DFT results

Task: estimate the PET-OMat-S (machine-learned potential) result for a (110)-oriented WGeSi surface in I4mm, #107 (11.5 Å thick film).
Answer: surface energy σ 1.70 J/m²

Q: What does PW91 give for the (11-20) surface of SnGe in P63mc (6.5 Å film, hydrogen-capped)?
A: The computed VBM–CBM gap is 1.38 eV.